When ordered Mg0.875Hg0.125O (space group Pmmm) is calculated with DFT (PBEsol), the compression modulus is 154 GPa.

When HfSiC2 (space group P6_3mc) is calculated with DFT (PBEsol), the volume is 13.0 Å³/atom.

When Ba4O3 (space group P-43m) (+2.4% biaxial strain in the (111) plane) is calculated with DFT (r2SCAN), the energy relative to the unstrained structure is 5.754 meV/atom and the mean in-plane normal stress in the tension-positive convention is 1.173 GPa.

When PbTa2O6 (space group P4/mmm) is calculated with SOGGA, the compression modulus is 218 GPa.

When Au2InSnSb2 (space group R3m) is calculated with RPA@r²SCAN (remark: doubtful: it includes the strain energy of another functional's geometry), the formation energy from the elements is 0.00 eV atom⁻¹.

When Rb6Au4BrCl (space group I4/mmm) is calculated with BEEF-vdW (remark: doubtful), the electron effective mass m* is 0.39 m_e.

We ran MACE-MPA-0+D3(BJ) (machine-learned potential) on Ca3BBiO3 (space group P6_3/mmc) and found that its formation energy from the elements is -2.44 eV atom⁻¹.

When Al2ZrO5 (space group Cmcm) is calculated with HLE16, the harmonic average of the effective mass of holes over crystal directions is 1.445 m_e.